Simulation summary

According to HSE06, Mo on Mg's site in MgZnO2 (Pmc21) (an ordered alloy, with the pure elements as reservoirs) (remark: a hybrid suits this metal reservoir poorly; not checked against measurements) has an energy of formation for net charge 0 with the electron chemical potential at the VBM of 5.94 eV. At the r²SCAN+rVV10 with HSE06 band edges level, a substitutional oxygen impurity at the tellurium site (O$_{Te}$) in monoclinic BiSbTe$_3$ (P2/m, No. 10) (an ordered alloy, on the 2n site with 1 Sb + 2 Bi neighbours at a mean 3.04 Å, in the growth that favours it most, with chemical potentials relative to the elements of -2.2 eV for O and 0 eV for Te) (remark: an unsure finite-size correction; a lower state may be missing; not checked against measurements) shows an energy of formation for net charge 0 with the electron chemical potential at the VBM of 1.50 eV and a formation energy ΔE$_f$ with the Fermi level at the center of the bandgap of 1.50 eV. At the HSE06 level, a substitutional lead impurity at the calcium site (Pb$_{Ca}$) in cubic calcium fluoride (Fm$\bar{3}$m, No. 225) (with the pure elements as reservoirs) (remark: not checked against measurements) shows an energy of formation for net charge -4 with the electron chemical potential at the VBM of 40.26 eV.